crystal & symmetry & method & formation energy [eV/atom] \\
\hline
Cu$_2$NiSi & I4/mmm & MACE-MPA-0 (machine-learned potential) & -0.18 \\